Q: What does PBEsol give for Hf₃N₂Zn₂Zr (space group Cm)?
A: The longitudinal speed of sound in a polycrystal is 4.891 km/s, the transverse speed of sound in a polycrystal is 2.741 km/s and the elastic Debye temperature is 366.2 K.